At the r²SCAN level, monoclinic HfO2 (P21/c) (+1.6% uniaxial strain along [010]) shows an electron band mass of 1.30 mₑ.
According to r²SCAN+rVV10, Pb4S2SeTe (Pm, no. 6) has an electron band mass of 0.45 mₑ.
At the PBE level, GaAl2P3 (Cc) (+3.6% biaxial strain in the (010) plane) (remark: doubtful) shows an electron band mass of 0.35 mₑ.
According to PBE, R-MnO2 (remark: doubtful) has an electron band mass of 2.28 mₑ.
At the PBEsol level, a 2D sheet of molybdenum telluride (MoTe2) (+1.6% uniaxial strain in its plane, at right angles to a shortest lattice vector) shows an electron band mass of 0.54 mₑ.
At the PBE level, magnesium zinc selenide (MgZn2Se3) (P3m1, no. 156) shows an electron band mass of 0.12 mₑ.
According to r²SCAN, O4SiTi (Cmmm, no. 65) has an electron band mass of 0.92 mₑ.
According to PBEsol, barium strontium zirconium oxide (BaSrZr2O6) (R3m, no. 160) (remark: doubtful) has an electron band mass of 0.58 mₑ.
According to MS2, SSeZn2 (P3m1, no. 156) (-4.5% biaxial strain in the (0001) plane, other dimensions held) has an electron band mass of 0.16 mₑ.
According to PBE+U, MgNiF4 (Cmmm) has an electron band mass of 2.42 mₑ.
At the r²SCAN level, GeO6Si2 (C2, no. 5) (+0.5% biaxial strain in the (001) plane) shows an electron band mass of 0.52 mₑ.
At the r²SCAN+D3(BJ) level, CSi (P63/mmc, no. 194) shows an electron band mass of 0.39 mₑ. As measured, CSi (α, P63mc) has an electron mass of 0.6 m_e (averaged effective mass).
According to GLLB-SC, gallium aluminum nitride (GaAlN2) (Cm, no. 8) (-3.6% biaxial strain in the (100) plane) has an electron band mass of 0.27 mₑ.
At the PBEsol level, a 2D sheet of Ba3Cl5I (on the lattice of Pb3ICl5) shows an electron band mass of 0.81 mₑ.
According to GLLB-SC, copper indium gallium oxide (Cu2InGaO4) (Pnnm, no. 58) (+2% biaxial strain in the (100) plane) has an electron band mass of 0.39 mₑ.
At the PBE level, N4Si2Zr (Pm, no. 6) (-3.6% uniaxial strain along [010], other dimensions held) (remark: doubtful: the k-points may have missed a band edge, or a crossing of bands) shows an electron band mass of 1.08 mₑ.
According to PBE, Ba2OS (P3m1, no. 156) has an electron band mass of 0.40 mₑ.
According to PBEsol, a 2D sheet of BrNZr (+1% biaxial strain in its plane) has an electron band mass of 0.60 mₑ.
According to AM05, indium aluminum antimonide (In3Al2Sb5) (I-4m2, no. 119) (remark: doubtful: the gap is so narrow that the bands may be inverted) has an electron band mass of 0.02 mₑ.
At the PBEsol level, orthorhombic GeMgN2 (Pna21, no. 33) (+2% biaxial strain in the (001) plane) shows an electron band mass of 0.23 mₑ.
At the rev-vdW-DF2 level, Bi2GeSb2Te7 (P3m1, no. 156) (-2.4% biaxial strain in the (0001) plane) (remark: doubtful: the gap is so narrow that the bands may be inverted) shows an electron band mass of 0.15 mₑ.
According to r²SCAN, Al8As7Sb (Pm, no. 6) (-2.4% uniaxial strain along [010]) has an electron band mass of 0.31 mₑ.
At the non-SCC DFTB+LJ (tight binding) level, C5Si (P3m1, no. 156) (+1.5% biaxial strain in the (0001) plane, other dimensions held) shows an electron band mass of 0.58 mₑ.
At the LDA level, Ge3SiO8 (Immm) shows an electron band mass of 0.31 mₑ.
According to PBE, Li2O (Fm-3m) has an electron band mass of 0.52 mₑ.
According to PBE, zinc-blende CdS (F-43m, no. 216) has an electron band mass of 0.12 mₑ. Experimentally, CdS (P63mc) has an electron mass of 0.2 m_e (300 K).
According to PBE, magnesium zinc oxide (MgZnO2) (P-4m2, no. 115) (-0.8% biaxial strain in the (110) plane) has an electron band mass of 0.27 mₑ.
At the PBEsol level, Li2O6SbTa (R-3, no. 148) shows an electron band mass of 0.64 mₑ.
At the revPBE level, thallium vanadium carbide (TlVC2) (R3m, no. 160) (remark: doubtful: the gap is so narrow that the bands may be inverted) shows an electron band mass of 0.18 mₑ.
According to PBE+D3(BJ), magnesium cadmium zinc selenide (MgCd2ZnSe4) (Amm2, no. 38) has an electron band mass of 0.10 mₑ.
According to PBE, potassium zinc fluoride (KZnF3) (Pm-3m, no. 221) (on the lattice of KCdF3) has an electron band mass of 0.43 mₑ.
At the PBE+D3 level, S3Se5Sn4 (Cm, no. 8) (+1% uniaxial strain along [100]) shows an electron band mass of 0.36 mₑ.